AgNa4O8Tl3 in C2/m | r2SCAN | field gradient Vzz (Ag): -13.4 ×10²¹ V/m² | field gradient's asymmetry (Ag): 0.12
Au2PtSb6 in P-31m | r2SCAN+rVV10 | field gradient Vzz (Sb): 5.06 ×10²¹ V/m² | field gradient's asymmetry (Sb): 0.63 | quadrupole coupling size (Sb): 66.5 MHz | highest NQR line (Sb): 18.7 MHz
BaCaIn4Sr2 in R-3m | r2SCAN | field gradient Vzz (Ba): -1.25 ×10²¹ V/m² | field gradient's asymmetry (Ba): 0.00 | quadrupole coupling size (Ba): 7.11 MHz | highest NQR line (Ba): 3.55 MHz | field gradient Vzz (Sr): 0.82 ×10²¹ V/m² | field gradient's asymmetry (Sr): 0.00
Pd4Pt2Sr in I4/mmm | r2SCAN | field gradient Vzz (Sr): 1.52 ×10²¹ V/m² | field gradient's asymmetry (Sr): 0.00 | quadrupole coupling size (Sr): 11.2 MHz | highest NQR line (Sr): 1.87 MHz | field gradient Vzz (Pd): 4.16 ×10²¹ V/m² | field gradient's asymmetry (Pd): 0.98
Al2In4Sr3 in C2/m | r2SCAN | field gradient Vzz (Al): 1.39 ×10²¹ V/m² | field gradient's asymmetry (Al): 0.50 | quadrupole coupling size (Al): 4.94 MHz | highest NQR line (Al): 1.42 MHz
AlI3O9 in P63 | r2SCAN | field gradient Vzz (Al): 0.078 ×10²¹ V/m² | field gradient's asymmetry (Al): 0.00 | quadrupole coupling size (Al): 0.276 MHz | highest NQR line (Al): 0.083 MHz | field gradient Vzz (I): -56.4 ×10²¹ V/m² | field gradient's asymmetry (I): 0.25
C24H16Cl4I2N4O4Ru2 in P-1 | r2SCAN+rVV10 | field gradient Vzz (Ru): 12.4 ×10²¹ V/m² | field gradient's asymmetry (Ru): 0.21 | quadrupole coupling size (Ru): 138 MHz | highest NQR line (Ru): 41.1 MHz | field gradient Vzz (I): 124 ×10²¹ V/m² | field gradient's asymmetry (I): 0.02
CuIrTi6 in I4/mmm | r2SCAN | field gradient Vzz (Cu): -3.71 ×10²¹ V/m² | field gradient's asymmetry (Cu): 0.00 | quadrupole coupling size (Cu): 19.7 MHz | highest NQR line (Cu): 9.87 MHz
AgCaLaSeTe2 in Cmcm | r2SCAN+rVV10 | field gradient Vzz (La): -1.48 ×10²¹ V/m² | field gradient's asymmetry (La): 0.92 | quadrupole coupling size (La): 7.36 MHz | highest NQR line (La): 1.43 MHz | field gradient Vzz (Te): 16.7 ×10²¹ V/m² | field gradient's asymmetry (Te): 0.13
CdGaLi3 in P21/m | r2SCAN | field gradient Vzz (Cd): -4.93 ×10²¹ V/m² | field gradient's asymmetry (Cd): 0.54 | field gradient Vzz (Ga): 1.20 ×10²¹ V/m² | field gradient's asymmetry (Ga): 0.05 | quadrupole coupling size (Ga): 4.96 MHz | highest NQR line (Ga): 2.48 MHz
KO10V4 in Cmcm | r2SCAN+U | field gradient Vzz (K): 0.17 ×10²¹ V/m² | field gradient's asymmetry (K): 0.20 | quadrupole coupling size (K): 0.242 MHz | highest NQR line (K): 0.122 MHz
BaNiO6SrW in F-43m | r2SCAN+U | field gradient Vzz (Ba): 0.00 ×10²¹ V/m² | field gradient Vzz (Sr): 0.00 ×10²¹ V/m² | field gradient Vzz (Ni): 0.006 ×10²¹ V/m² | field gradient's asymmetry (Ni): 0.00 | quadrupole coupling size (Ni): 0.024 MHz | highest NQR line (Ni): 0.012 MHz
Cl3Eu3O6W in P63/m | r2SCAN | field gradient Vzz (W): -50.1 ×10²¹ V/m² | field gradient's asymmetry (W): 0.00 | field gradient Vzz (O): 2.65 ×10²¹ V/m² | field gradient's asymmetry (O): 0.73 | quadrupole coupling size (O): 1.64 MHz | highest NQR line (O): 0.453 MHz
CoK5O2Po in P4/mmm | r2SCAN+rVV10 | field gradient Vzz (O): 0.53 ×10²¹ V/m² | field gradient's asymmetry (O): 0.00 | quadrupole coupling size (O): 0.330 MHz | highest NQR line (O): 0.099 MHz
PbCoOsO6 in P312 | r2SCAN+U | field gradient Vzz (Pb): -4.67 ×10²¹ V/m² | field gradient's asymmetry (Pb): 0.00 | field gradient Vzz (Co): 1.48 ×10²¹ V/m² | field gradient's asymmetry (Co): 0.00 | quadrupole coupling size (Co): 15.0 MHz | highest NQR line (Co): 3.22 MHz
SSc2Te in P63/mmc | r2SCAN | field gradient Vzz (Sc): -0.24 ×10²¹ V/m² | field gradient's asymmetry (Sc): 0.00 | quadrupole coupling size (Sc): 1.26 MHz | highest NQR line (Sc): 0.270 MHz | field gradient Vzz (Te): 7.37 ×10²¹ V/m² | field gradient's asymmetry (Te): 0.00
Sr4MnFe3O12 in Im-3m | r2SCAN+U | field gradient Vzz (Sr): -0.35 ×10²¹ V/m² | field gradient's asymmetry (Sr): 0.00 | quadrupole coupling size (Sr): 2.59 MHz | highest NQR line (Sr): 0.432 MHz | field gradient Vzz (Mn): 0.00 ×10²¹ V/m² | field gradient Vzz (Fe): -0.80 ×10²¹ V/m²
SbTaTi in I4/mmm | r2SCAN | field gradient Vzz (Ti): -3.29 ×10²¹ V/m² | field gradient's asymmetry (Ti): 0.12 | quadrupole coupling size (Ti): 19.6 MHz | highest NQR line (Ti): 4.20 MHz | field gradient Vzz (Ta): -29.0 ×10²¹ V/m² | field gradient's asymmetry (Ta): 0.08
Au3KSSe in P3m1 | r2SCAN+rVV10 | field gradient Vzz (S): 2.31 ×10²¹ V/m² | field gradient's asymmetry (S): 0.00 | quadrupole coupling size (S): 3.87 MHz | highest NQR line (S): 1.94 MHz
FeO3Sc in P63cm | r2SCAN+U | field gradient Vzz (Fe): -7.12 ×10²¹ V/m² | field gradient's asymmetry (Fe): 0.24
Ca2Ga5Ni3 in Ibam | r2SCAN | field gradient Vzz (Ca): 1.33 ×10²¹ V/m² | field gradient's asymmetry (Ca): 0.33 | quadrupole coupling size (Ca): 1.31 MHz | highest NQR line (Ca): 0.278 MHz
FeLa3O6 in Cmc21 | r2SCAN+U | field gradient Vzz (Fe): -4.37 ×10²¹ V/m² | field gradient's asymmetry (Fe): 0.53
K3In2Sb3 in Cmcm | r2SCAN+rVV10 | field gradient Vzz (In): 2.85 ×10²¹ V/m² | field gradient's asymmetry (In): 0.22 | quadrupole coupling size (In): 53.3 MHz | highest NQR line (In): 8.84 MHz
BeN4WZn2 in Pmn21 | r2SCAN | field gradient Vzz (Zn): 2.95 ×10²¹ V/m² | field gradient's asymmetry (Zn): 0.92 | quadrupole coupling size (Zn): 8.70 MHz | highest NQR line (Zn): 2.33 MHz | field gradient Vzz (Be): 0.095 ×10²¹ V/m² | field gradient's asymmetry (Be): 0.67
Ag4La3Zn2 in C2/m | r2SCAN | field gradient Vzz (Zn): 8.65 ×10²¹ V/m² | field gradient's asymmetry (Zn): 0.00 | quadrupole coupling size (Zn): 25.5 MHz | highest NQR line (Zn): 7.66 MHz
Ba2InAlO5 in P63/mmc | r2SCAN | field gradient Vzz (In): -2.63 ×10²¹ V/m² | field gradient's asymmetry (In): 0.00 | quadrupole coupling size (In): 49.0 MHz | highest NQR line (In): 8.17 MHz | field gradient Vzz (Al): -0.43 ×10²¹ V/m² | field gradient's asymmetry (Al): 0.00
Hf5N2Zr2 in C2/m | r2SCAN | field gradient Vzz (Zr): -4.41 ×10²¹ V/m² | field gradient's asymmetry (Zr): 0.30 | quadrupole coupling size (Zr): 18.8 MHz | highest NQR line (Zr): 5.54 MHz | field gradient Vzz (N): 0.34 ×10²¹ V/m² | field gradient's asymmetry (N): 0.62
Cd2Cl6CsIn in Cmcm | r2SCAN+rVV10 | field gradient Vzz (Cs): -3.08 ×10²¹ V/m² | field gradient's asymmetry (Cs): 0.83 | quadrupole coupling size (Cs): 0.256 MHz | highest NQR line (Cs): 0.051 MHz | field gradient Vzz (Cd): -17.8 ×10²¹ V/m² | field gradient's asymmetry (Cd): 0.06
DyCuPb in P63mc | r2SCAN | field gradient Vzz (Cu): -0.13 ×10²¹ V/m² | field gradient's asymmetry (Cu): 0.00 | quadrupole coupling size (Cu): 0.696 MHz | highest NQR line (Cu): 0.348 MHz | field gradient Vzz (Pb): 15.5 ×10²¹ V/m² | field gradient's asymmetry (Pb): 0.00
Ca2MnIr4Si3 in P-4m2 | r2SCAN | field gradient Vzz (Ca): 0.97 ×10²¹ V/m² | field gradient's asymmetry (Ca): 0.07 | quadrupole coupling size (Ca): 0.959 MHz | highest NQR line (Ca): 0.205 MHz | field gradient Vzz (Mn): 1.22 ×10²¹ V/m² | field gradient's asymmetry (Mn): 0.00
As2Ca2Mg in Cmc21 | r2SCAN+rVV10 | field gradient Vzz (Mg): 0.92 ×10²¹ V/m² | field gradient's asymmetry (Mg): 0.77 | quadrupole coupling size (Mg): 4.45 MHz | highest NQR line (Mg): 1.22 MHz
CuScW2O8 in C2/c | r2SCAN | field gradient Vzz (Cu): -0.91 ×10²¹ V/m² | field gradient's asymmetry (Cu): 0.34 | quadrupole coupling size (Cu): 4.82 MHz | highest NQR line (Cu): 2.46 MHz | field gradient Vzz (Sc): 1.97 ×10²¹ V/m² | field gradient's asymmetry (Sc): 0.48